crystal & symmetry & system & functional & remark & result \\
\hline
half-Heusler MnRhSb & - & Sb-site Si, 1 of 8 replaced & DFT (r2SCAN) & - & density of states within about 0.4 eV of the Fermi level 0.583 states/eV per atom; spin polarisation near the Fermi level 1.23 %; net spin moment of the cell 29.4 μB; largest spin moment on one atom 4.239 μB \\
AgNi$_{2}$GaF$_{8}$ & Cmmm, #65 & neutral vacant Ni site, 24-atom simulation cell & DFT-PBEsol & doubtful: two programs disagree under PBEsol & net spin moment of the cell 6.003 μB \\
Y$_{2}$CuAs$_{2}$ & - & (11-20) film, around 8 Å in thickness, indices relative to the ordered structure's axes, outermost Cu exchanged for Li & DFT (LDA) & - & work function 2.9 eV \\
MgSc$_{2}$CSb & P4/mmm, #123 & neutral Mg on the Sc site, vs. pure elements, 30 atoms/cell & MS-PBEl & doubtful: it includes the strain energy of another functional's geometry & defect formation energy 0.8 eV \\
CaPt$_{2}$Ga$_{2}$(100) & P4/nmm, #129 & t$_{film}$ = 6.1 Å & hybrid DFT (HSE06) & doubtful: it includes the strain energy of another functional's geometry & surface energy 1.1 J/m2 \\
AgGe$_{2}$As$_{3}$(010) & Cc, #9 & t$_{film}$ = 18.3 Å & DFT (r2SCAN) & - & calculated band gap 0.0 eV \\
SrIn$_{2}$SnO$_{6}$ & R3, #146 & Sn-site Ga, 1 of 4 replaced & DFT-PBEsol & - & substitution energy 1.9 eV \\
Nb$_{10}$Si$_{7}$ & P-31m, #162 & - & mBEEF & - & density of states within about 0.4 eV of the Fermi level 0.471 states/eV per atom \\
CuBa$_2$TeO$_6$ & C2/m & - & r2SCAN+D3(BJ)-ATM & - & largest spin moment on one atom 0.672 μB \\
Sc$_{3}$S$_{2}$(0001) & R-3c, #167 & t$_{film}$ = 11.7 Å & DFT (LDA) & doubtful: it includes the strain energy of another functional's geometry & surface energy 1.4 J/m2 \\
NiTeO$_{4}$ & Imma, #74 & - & SCAN0 & not the ground state & calculated widest gap near the Fermi level 3.606 eV; calculated gap between filled and empty levels 3.606 eV; largest spin moment on one atom 1.751 μB \\
Fe3Al2 & Fdd2 & (100) surface, 8.6 Å film & DFT-PBEsol & - & mean distance to the nearest neighbour 2.398 Å; distance between the film's outermost nuclei 6.807 Å; shortest distance between two atoms 2.339 Å \\
Co3Cu & P-6m2 & - & BEEF-vdW & - & density of states within about 0.4 eV of the Fermi level 0.930 states/eV per atom; spin polarisation near the Fermi level -63.99 %; largest spin moment on one atom 1.640 μB \\
MgGa$_{3}$ & Pm-3m, #221 & - & r2SCAN+SOC & - & density of states within about 0.2 eV of the Fermi level 0.326 states/eV per atom; mean Fermi velocity 13.28 10⁵ m/s \\
Ba2LaNbO6 & C2/m & P substituting for O (5-fold site), 1 in 24 & hybrid DFT (HSE06) & - & substitution energy 6.5 eV \\
MgNiP & P6$_{3}$/mmc, #194 & - & mBEEF & - & density of states within about 0.4 eV of the Fermi level 0.467 states/eV per atom \\